Calculated properties

According to rev-vdW-DF2, SiClCH3 adsorbed on Ni/Si-terminated NiSi(010) (axes b < a < c) has a shortest bond from adsorbate Si to surface Si of 2.34 Å, a shortest bond from adsorbate Cl to surface Ni of 2.48 Å, a C-H bond length within the adsorbate of 1.10 Å, a C-Si bond length within the adsorbate of 1.87 Å and a Si-Cl bond length within the adsorbate of 2.17 Å.

At the rev-vdW-DF2 level, SiHI2 on CO-precovered (9.6 nm⁻²) Si-terminated tetragonal WSi2(112) (lateral cell area: 1.24 nm²) (remark: the surface itself rearranges; the layer rearranges into a lower form than its reference; an adsorbed state may be short-lived; the layer has a lower arrangement that the search missed; the search may have missed a lower arrangement of the layer; may include a further rebuilding of the surface; the layer is metastable) shows a shortest bond from adsorbate Si to surface Si of 2.40 Å, a longest I-Si bond length within the adsorbate of 2.51 Å and a Si-H bond length within the adsorbate of 1.49 Å.